{"formula": "Ti2CoAg", "sg": "P4/mmm", "xc": "r²SCAN + SOC", "orbital moment of Ag for a-axis magnetisation [μ_B]": -0.003}
{"formula": "strontium aluminum niobium oxide (Sr4AlNbO8)", "sg": "P21/c", "case": "W_Nb", "xc": "r²SCAN with HSE06 band edges", "(+/0) defect level above the top of the valence band [eV]": 3.77, "(+/0) defect level below the bottom of the conduction band [eV]": 0.83, "(0/-) defect level above the top of the valence band [eV]": 4.22, "(0/-) defect level below the bottom of the conduction band [eV]": 0.39}
{"formula": "NpNBr", "sg": "P4/nmm", "xc": "r²SCAN+rVV10", "magnetic moment [μ_B/atom]": 1.0}
{"formula": "intermetallic BaAuBi2", "sg": "Cmcm", "xc": "r²SCAN+rVV10", "magnitude of the Au quadrupole coupling constant [MHz]": 120, "highest zero-field quadrupole resonance frequency of the Au nuclei [MHz]": 61.0}
{"formula": "HgC12N6H8Br2", "sg": "P-1", "xc": "r²SCAN+rVV10", "Vzz at the Hg nucleus [×10²¹ V/m²]": 39.1, "EFG asymmetry parameter η at the Hg site": 0.94, "magnitude of the Hg quadrupole coupling constant [MHz]": 366, "highest zero-field quadrupole resonance frequency of the Hg nuclei [MHz]": 208}
{"formula": "Ba3AlSb3", "sg": "Cmce", "xc": "HSE06 + SOC", "intrinsic Sbb(600 K) [μV/K]": 64, "intrinsic Sbb(900 K) [μV/K]": 47, "intrinsic Scc(600 K) [μV/K]": -5}
{"formula": "radium iron osmium oxide (RaFeOsO6)", "sg": "P312", "case": "189Os Mössbauer spectrum", "xc": "r²SCAN", "quadrupolar coupling constant at the Os nucleus [mm/s]": -36.59, "Vzz at the Os nucleus [×10²¹ V/m²]": -51.4, "EFG asymmetry parameter η at the Os site": 0.00}
{"formula": "Rb3AuPo", "sg": "P63/m", "xc": "r²SCAN+rVV10", "magnitude of the Au quadrupole coupling constant [MHz]": 624, "highest zero-field quadrupole resonance frequency of the Au nuclei [MHz]": 312}
{"formula": "sodium chromium titanium sulfide (Na2Cr2TiS6)", "sg": "C2/m", "xc": "r²SCAN shifted to the HSE06 gap", "absorption coefficient at 589 nm from direct transitions [per μm]": 21}
{"formula": "GaAsO4 (0001) (P3121)/Pr2O3 (0001) (P-3m1) junction", "xc": "r²SCAN+rVV10", "potential step due to the interface dipole [eV]": 0.97}
{"formula": "chromium platinum boride (CrPtB)", "sg": "Cmcm", "xc": "r²SCAN", "Vzz at the B nucleus [×10²¹ V/m²]": 0.45, "magnitude of the B quadrupole coupling constant [MHz]": 0.437, "highest zero-field quadrupole resonance frequency of the B nuclei [MHz]": 0.227}
{"formula": "silver mercury fluoride (Ag2HgF6)", "sg": "P-1", "xc": "r²SCAN+rVV10", "Vzz at the Hg nucleus [×10²¹ V/m²]": -27.3, "EFG asymmetry parameter η at the Hg site": 0.72, "magnitude of the Hg quadrupole coupling constant [MHz]": 255, "highest zero-field quadrupole resonance frequency of the Hg nuclei [MHz]": 138}
{"formula": "FeIr5", "sg": "P4/mmm", "xc": "r²SCAN + SOC", "magnetocrystalline anisotropy K [MJ/m³]": 0.094, "magnetocrystalline anisotropy energy [meV per magnetic atom]": 0.049}
{"formula": "iron aluminum iridium oxide (FeAlIrO6)", "sg": "P-31c", "xc": "r²SCAN+U", "Vzz at the Ir nucleus [×10²¹ V/m²]": 6.26, "EFG asymmetry parameter η at the Ir site": 0.00, "magnitude of the Ir quadrupole coupling constant [MHz]": 124, "highest zero-field quadrupole resonance frequency of the Ir nuclei [MHz]": 61.8}
{"formula": "intermetallic ZrMnPd14", "sg": "P4/mmm", "xc": "r²SCAN + SOC", "Zr orbital magnetic moment (spin quantization axis along c) [μ_B]": 0.000, "Mn orbital magnetic moment (spin quantization axis along c) [μ_B]": 0.014, "orbital moment μL of Zr with magnetisation parallel to [110] [μ_B]": 0.002, "orbital moment μL of Mn with magnetisation parallel to [110] [μ_B]": 0.016}
{"formula": "NpK3Sb3Se8", "sg": "R-3m", "xc": "r²SCAN+rVV10", "E_f [eV per atom]": -1.0}